Computed values

- GaCuIrMg (F-43m): r²SCAN density of states at the Fermi level 0.35 per eV per atom
- RbCrUO9N (P21/c): r²SCAN m_e*[010] 9.5 m_e, electron effective mass m_e* along the c direction 9.9 m_e
- Co2CrTi3 (P4/mmm): r²SCAN unscreened plasma energy of the conduction electrons 3.68 eV, lowest unscreened intraband plasma energy over electric-field directions 3.15 eV, lowest plasmon energy 16.07 eV, total solar absorptance of an opaque surface 46 %, light transmittance τ_v of a 10 nm layer 17 %, spectral extent of optical hyperbolicity 0.00 eV
- CuPd3Sr2Si4 (P-4m2): r²SCAN stiffness matrix element C11 169 GPa, stiffness matrix element C12 47.8 GPa, stiffness matrix element C13 79.5 GPa, stiffness matrix element C33 137 GPa, stiffness matrix element C44 54.3 GPa, stiffness matrix element C66 27.9 GPa
- TlTbS2 (R-3m): r²SCAN+rVV10 (remark: 4f levels left out) calculated slope of the minimum direct gap vs. ln(V/V_0) 4.79 eV, bulk modulus −V(∂P/∂V) 52.7 GPa
- 6H-perovskite Ba4Sb2O9 (P63/mmc): r²SCAN V_zz(Sb) 9.96 ×10²¹ V/m², EFG asymmetry parameter η at the Sb site 0.00, size of the Sb NMR quadrupolar coupling C_Q 131 MHz, highest Sb NQR frequency 39.2 MHz
- Au2Li (Cmcm): r²SCAN 400–700 nm absorption cross section per volume of a sphere in water in the small-particle limit 27 μm²/μm³, 700–1350 nm absorption cross section per volume of a sphere in water in the small-particle limit 4.2 μm²/μm³
- C6H10Cl2N2 (P-1): r²SCAN+rVV10 VB1–VB2 splitting 0.00 eV